Ni2GeSi (P21/m), at 2 GPa; DFT (PBE); density of states at the Fermi level: 0.262 states/eV per atom
TiHfCN (P4/mmm), +1.5% biaxial strain in the (001) plane, other dimensions held; DFT (r2SCAN); computed band gap: 0.00 eV
Na$_{2}$LaNdO$_{4}$ (#119), +1% uniaxial deformation along [110]; DFT (PBEsol) (remark: doubtful: the cells may be in different spin or electronic states, so their differences needn't come from the stated change); largest spin moment on one atom: 2.831 μB; energy relative to the unstrained cell: -34.65 meV/atom
SnGe (F-43m); DFT-LDA; bulk modulus: 56 GPa
GaAl (#221); AM05 (remark: doubtful: it includes the strain energy of another functional's geometry); energy relative to the Cm structure: 55.44 meV/atom
Ba$_{3}$CrAs$_{3}$ (#64); DFT (PBE); lattice constant a: 20.02 Å; lattice constant b: 6.937 Å; lattice constant c: 13.29 Å
orthorhombic RhGe; DFT (PBEsol); density of states within about 0.2 eV of the Fermi level: 0.482 states/eV per atom
TiPtTe$_{4}$ (#10), at 4 GPa; PBE+D3(BJ); magnetic moment: 0.03 μB per atom
Al$_{3}$InP$_{4}$ (#215), +0.5% equibiaxial strain in (001); GFN1-xTB (tight binding); lowest optical phonon at the zone centre (negative if imaginary): 79.51 cm⁻¹
Cu$_{2}$NF (#115), +2.4% uniaxial deformation along [110]; DFT (PBE); density of states within about 0.2 eV of the Fermi level: 0.339 states/eV per atom; mean Fermi velocity: 3.405 10⁵ m/s; energy relative to the unstrained cell: 0.610 meV/atom; uniaxial stress, positive in tension: 0.739 GPa
Hf$_{5}$ZrC$_{2}$N$_{4}$ (#164); DFT (PBE); volume: 12.2 Å³ per atom
Sn3Ge3Si2 (Pmm2); DFT (PBEsol); lattice constant a: 4.174 Å; lattice constant b: 4.223 Å; lattice constant c: 11.93 Å; density: 4.976 g/cm³; mean distance to the nearest neighbour: 2.537 Å; shortest distance from Si to its first shell of neighbours: 2.466 Å